DFT results

Within OFR2, ordered TaSnS3.5Se0.5 [P3m1] is found to have an electronic density of states near the Fermi level (within about 0.4 eV) of 0.314 states/eV per atom. Within LAK, Ti2Al3Ag3 [Pm] is found to have a calculated E_gap of 0.0 eV.